Computed values

formula & symmetry & case & method & remark & result \\
\hline
one Co atom on unsupported monolayer h-BN with one missing B atom & - & - & r2SCAN+rVV10 & this method missed its lab check & maximum binding energy over all sites, relative to the free atom (positive = bound) 8.55 eV; transition-state energy for penetration relative to the free atom -7.59 eV; energy of the Co atom at its global minimum site, bulk Co as reference -3.65 eV; energy relative to bulk Co at the transition state for passing through -2.69 eV; energy at the global minimum site vs. adatom on the pristine sheet -7.79 eV; transition-state energy for passing through the sheet, relative to an adatom on the pristine sheet -6.83 eV \\
Ir & Fm-3m & Al-N pair (Al on Ir's site and interstitial N), 108-site supercell, 3.24 Å apart, sharing 2 host neighbours, N beside 4 Ir & RPBE on rescaled r2SCAN geometries & not checked against measurements; the interaction reaches far, so further shells and periodic images may matter & binding energy Eb (positive values indicate an attractive interaction) 0.000 eV \\
single Ru atom on freestanding graphene containing a C monovacancy at 6% biaxial tension & - & - & RPBE on r2SCAN+rVV10 geometries & the same calculation in r2SCAN+rVV10 missed its lab check & maximum binding energy over all sites, relative to the free atom (positive = bound) 9.14 eV; transition-state energy for penetration relative to the free atom -7.40 eV; energy at the global minimum site vs. adatom on the pristine sheet -7.46 eV; transition-state energy for passing through the sheet, relative to an adatom on the pristine sheet -5.72 eV \\
one rhodium atom on an unsupported, defect-free hexagonal bilayer of SiO2 & - & - & HSE06+rVV10 on r2SCAN+rVV10 geometries & the same calculation in r2SCAN+rVV10 missed its lab check & maximum binding energy over all sites, relative to the free atom (positive = bound) 0.59 eV; transition-state energy for penetration relative to the free atom -0.29 eV \\
single Li atom on free-standing monolayer 1H-MoTe2 with a single Mo vacancy & - & - & HSE06+rVV10 on r2SCAN+rVV10 geometries & the same calculation in r2SCAN+rVV10 missed its lab check & maximum binding energy over all sites, relative to the free atom (positive = bound) 3.29 eV; transition-state energy for penetration relative to the free atom -2.06 eV; energy at the global minimum site vs. adatom on the pristine sheet -1.69 eV; transition-state energy for passing through the sheet, relative to an adatom on the pristine sheet -0.46 eV \\
one Na atom on suspended single-layer 1H-WS2 with a pair of neighbouring V_S in the upper face & - & - & HSE06+rVV10 on r2SCAN+rVV10 geometries & the same calculation in r2SCAN+rVV10 missed its lab check & maximum binding energy over all sites, relative to the free atom (positive = bound) 2.25 eV; transition-state energy for penetration relative to the free atom 5.48 eV; energy at the global minimum site vs. adatom on the pristine sheet -1.29 eV; transition-state energy for passing through the sheet, relative to an adatom on the pristine sheet 6.44 eV \\
one Sc atom on freestanding graphene with a single C vacancy surrounded by 3 substitutional N atoms in place of its rim atoms & - & - & rev-vdW-DF2 on r2SCAN+rVV10 geometries & the same calculation in r2SCAN+rVV10 missed its lab check; an electronic state is unsure & maximum binding energy over all sites, relative to the free atom (positive = bound) 6.24 eV; energy at the global minimum site vs. adatom on the pristine sheet -4.69 eV \\
Ga adatom on a free-standing 1T-HfS2 monolayer containing a single top-layer S vacancy & - & - & rev-vdW-DF2 on r2SCAN+rVV10 geometries & the same calculation in r2SCAN+rVV10 missed its lab check & maximum binding energy over all sites, relative to the free atom (positive = bound) 2.32 eV; transition-state energy for penetration relative to the free atom 0.36 eV; energy at the global minimum site vs. adatom on the pristine sheet -0.01 eV; transition-state energy for passing through the sheet, relative to an adatom on the pristine sheet 2.66 eV \\
Mn single atom on pristine 1H-phase TaS2 monolayer, free-standing & - & - & RPBE on rev-vdW-DF2 geometries & the same calculation in r2SCAN+rVV10 missed its lab check & maximum binding energy over all sites, relative to the free atom (positive = bound) 2.99 eV; transition-state energy for penetration relative to the free atom 0.32 eV \\
Cu (copper) & Fm-3m & C_i–F_Cu defect pair, 108-site supercell, pair separation 3.57 Å, 1 common host neighbor, C coordinated by 6 Cu & r²SCAN & not checked against measurements & binding energy Eb (positive values indicate an attractive interaction) 0.044 eV \\
V single atom on pristine 1H-phase MoS2 monolayer, free-standing & - & - & HSE06+rVV10 on r2SCAN+rVV10 geometries & the same calculation in r2SCAN+rVV10 missed its lab check & maximum binding energy over all sites, relative to the free atom (positive = bound) 2.01 eV; transition-state energy for penetration relative to the free atom 0.47 eV \\
Ga single atom on pristine 1H-phase TaS2 monolayer, free-standing & - & - & r2SCAN+rVV10 on rev-vdW-DF2 geometries & this method missed its lab check; noisy, as this method makes the sheet falsely magnetic & maximum binding energy over all sites, relative to the free atom (positive = bound) 3.06 eV; transition-state energy for penetration relative to the free atom 1.71 eV \\
one Pd atom on free-standing pristine monolayer 1H-WSe2, at 2% biaxial tension & - & - & RPBE on r2SCAN+rVV10 geometries & the same calculation in r2SCAN+rVV10 missed its lab check & maximum binding energy over all sites, relative to the free atom (positive = bound) 1.30 eV; transition-state energy for penetration relative to the free atom 1.67 eV \\
single Ni atom on bicrystalline freestanding monolayer h-BN, 21.8° tilt boundary, 5-7 ring structure with B-B bonds & - & - & r2SCAN+rVV10 & this method missed its lab check & maximum binding energy over all sites, relative to the free atom (positive = bound) 1.49 eV; transition-state energy for penetration relative to the free atom -0.05 eV; energy of the Ni atom at its global minimum site, bulk Ni as reference 3.36 eV; energy relative to bulk Ni at the transition state for passing through 4.80 eV; energy at the global minimum site vs. adatom on the pristine sheet -0.83 eV; transition-state energy for passing through the sheet, relative to an adatom on the pristine sheet 0.61 eV \\
one Si atom on free-standing monolayer h-BN with a single N vacancy & - & the relaxed defect's two sides differ, and one is called the upper & RPBE-D3(0) on r2SCAN+rVV10 geometries & barely checked against measurements & atomic binding energy at the strongest binding site (free-atom reference, exothermic positive) 4.45 eV; energy relative to an adatom on the pristine sheet (at its deepest site) -3.79 eV \\
W single atom on free-standing 1L 1H-MoS2 with an opposite-face S divacancy at minimum separation, at 6% biaxial tensile strain & - & - & r2SCAN+rVV10 & this method missed its lab check & maximum binding energy over all sites, relative to the free atom (positive = bound) 7.13 eV; transition-state energy for penetration relative to the free atom -5.90 eV; energy of the W atom at its global minimum site, bulk W as reference 1.23 eV; energy relative to bulk W at the transition state for passing through 2.46 eV; energy at the global minimum site vs. adatom on the pristine sheet -1.40 eV; transition-state energy for passing through the sheet, relative to an adatom on the pristine sheet -0.18 eV \\